Formula, Symmetry, Theory, Result
MgCdHgTe3, "Cm, no. 8", DFT (LDA), direction-averaged hole mass m_h (harmonic mean) 0.147 m_0
Ga2BN2P, "Imm2, no. 44", DFT (r2SCAN), direction-averaged hole mass m_h (harmonic mean) 0.350 m_0; Voigt–Reuss–Hill shear modulus 118.6 GPa; VRH Young's modulus 291.6 GPa; Poisson's ratio (Voigt–Reuss–Hill average) 0.230; polycrystalline longitudinal sound velocity 8.228 km/s; transverse acoustic velocity v_T in polycrystalline form 4.875 km/s
CdHg2Zn2S5, "Cm, no. 8", DFT (r2SCAN), direction-averaged hole mass m_h (harmonic mean) 0.292 m_0; mixing energy relative to Hg3Zn2S5 and Cd3Zn2S5 in the Cm structure 0.956 meV/atom
Ga2AlAs3, P31m, DFT (LDA), direction-averaged hole mass m_h (harmonic mean) 0.123 m_0
K2NaGaH6, "Fm-3m, no. 225", DFT (r2SCAN), direction-averaged hole mass m_h (harmonic mean) 0.812 m_0
Na2HfI6, R-3, r²SCAN+D3(BJ), direction-averaged hole mass m_h (harmonic mean) 0.653 m_0
Cu3TaSSe3, R3m, BEEF-vdW, direction-averaged hole mass m_h (harmonic mean) 0.694 m_0
CaZnAs, C2/m, DFT (r2SCAN), direction-averaged hole mass m_h (harmonic mean) 0.752 m_0